Simulation summary

The (001) surface of W2MoSi6 (space group C222) (13.1 Å film) was studied in PBE, where its work function equals 4.38 eV. Within PBEsol, a neutral In vacancy (site 2 of 3) in In3AlO6 (space group R3) (40-atom cell, from the pure elements) (remark: doubtful: it includes the strain energy of another functional's geometry) is found to have a formation energy of 8.00 eV. monoclinic HfSnS2Se2 (space group Pm, monoclinic) was studied in PBE+D3(BJ), where its volume equals 23.9 Å³ per atom. tetragonal RuPdZnPb (110) (space group P4mm, tetragonal) (11.4 Å thick layer) was studied in rev-vdW-DF2, where its density of states within about 0.2 eV of the Fermi level equals 0.587 states/eV per atom.